DFT results

| Compound | System | Method | Bond length r(N–N) in the defect center [angstrom] | Total magnetic moment (spin contribution) [μ_B] |
|---|---|---|---|---|
| c-BN | N$_\text{i}$, q = 0, D2 (pseudo-D2d) symmetry | r2SCAN | 1.268 | 1 |